First-principles data

| Formula | Space group | System | Method | Semilocal ionization energy [eV] | χ (semilocal DFT) [eV] |
|---|---|---|---|---|---|
| (001) Nb$_2$MoO$_6$(SeO$_3$)$_2$ surface | #5 | - | r2SCAN+rVV10 | 8.64 | 6.15 |
| (001) Na$_2$PbHg$_3$Cl$_{12}$ surface | #12 | - | r2SCAN+rVV10 | 7.89 | 6.06 |
| (0001) Ag$_2$ZrBr$_6$ surface | #148 | - | r2SCAN+rVV10 | 6.66 | 4.61 |
| (11$\bar{2}$0) Bi$_2$HgTiO$_6$ surface | #146 | - | r2SCAN+rVV10 | 6.16 | 3.67 |
| lucabindiite (KAs$_4$O$_6$Cl) | - | (0001) surface plane | r2SCAN+rVV10 | 6.61 | 2.74 |
| (0001) ordered BiBr$_{1.5}$Cl$_{1.5}$ surface | #143 | - | r2SCAN+rVV10 | 7.16 | 3.63 |
| ZnCl2 | P-3m1 | (0001) surface | r2SCAN+rVV10 | 8.13 | 3.16 |
| (0001) InGaS$_3$ surface | #164 | - | r2SCAN+rVV10 | 5.47 | 4.31 |